{"compound": "amorphous InGaZnO4 (cooled at 270 K/ps)", "system": "O atom (bonded to 2 In and 1 Zn; 3.22 Å from the defect) at interstitial H (charge -1; as H on metal; nearest metals In at 1.8 Å, Zn at 2.0 Å, Zn at 2.5 Å, Ga at 3.2 Å and Zn at 3.2 Å)", "method": "HSE06 on r2SCAN geometries", "remark": "such values missed their lab check; a learned potential made the glass; usually not the lowest form at this charge; includes a lasting rearrangement of the glass", "¹⁷O QCC (C_Q) [MHz]": 4.74}